Calculated properties

At the PET-OMAD-S (machine-learned potential) level, Ta3W3Al2 (R32, #155) shows a mean atomic volume of 16 Å^3/atom.
According to DFT (r2SCAN), the SrPdZnSn2(100) surface (P4/nmm, #129) (4.5 Å film) has a surface formation energy of 0.8 J/m^2.